{"formula": "CdZn₃O₄", "sg": "P4̄3m", "xc": "r2SCAN+rVV10", "κ_L along the highest-κ direction at room temperature (r2SCAN, BTE) [W/(m K)]": 15.84}
{"formula": "Sn₂MoO₆(011) surface", "sg": "Cmmm", "xc": "r2SCAN meta-GGA", "γ_surf [J/m^2]": 0.83}
{"formula": "Li2SiS3", "sg": "Cmc21", "xc": "r2SCAN+rVV10", "ρ_calc [g/cm^3]": 1.98, "ΔE vs. competing phases [meV atom⁻¹]": -14, "cohesive energy (E_coh) [eV per atom]": 4.09, "measured": "density 1.97 g/cm³ (equilibrium orthorhombic, calculated from lattice parameters)"}
{"formula": "weberite-type Ba₂U₂O₇", "xc": "r2SCAN+U", "bulk modulus K [GPa]": 112}
{"formula": "HfSiTe3", "sg": "Pnma", "xc": "r2SCAN+rVV10", "ρ_calc [g/cm^3]": 6.28, "ΔE vs. competing phases [meV atom⁻¹]": 164, "cohesive energy (E_coh) [eV per atom]": 4.26}
{"formula": "Hf2ZrAlN", "sg": "Cmcm", "xc": "the Boltzmann equation for a metal (on r2SCAN's electron-phonon coupling, with PBEsol's spin-orbit correction)", "conduction-electron mean free path at room temperature calculated with r2SCAN plus any correction for spin-orbit interaction [nm]": 5.5, "resistivity due to electron-phonon scattering at room temperature [uOhm cm]": 29.42, "r2SCAN resistivity of a square wire of width 8 nm at room temperature, including any spin-orbit correction [uOhm cm]": 18.9, "electron Drude lifetime τ_D at room temperature from r2SCAN, with spin–orbit correction if any [fs]": 11.3, "maximum-to-minimum directional resistivity ratio from r2SCAN with any spin-orbit coupling correction": 9.01, "r2SCAN electron-phonon resistivity at room temperature in the lowest-resistivity direction, including any SOC correction [uOhm cm]": 13.93}
{"formula": "Sc₂TaB₆", "sg": "P6/mmm", "xc": "r2SCAN meta-GGA", "modulus of elasticity in shear [GPa]": 245, "Young's modulus E [GPa]": 547}
{"formula": "Ca3Zr2O7", "sg": "Cmcm", "xc": "BSE on r2SCAN", "O K-edge linear dichroism [Mb]": 1.90, "BSE depth of the lowest-energy O K-edge XAS peak below the CBM [eV]": 0.4}